Computed values

| Formula | Space group | Case | Theory | Remark | Density of states within about 0.2 eV of the Fermi energy [states/eV per atom] |
|---|---|---|---|---|---|
| HfMoP | P$\bar{6}$2m | (10$\bar{1}$0) slab, film 12.0 angstroms in thickness | DFT (PBEsol) | doubtful: the k-mesh, or the interpolation on it, may be too coarse | 0.553 |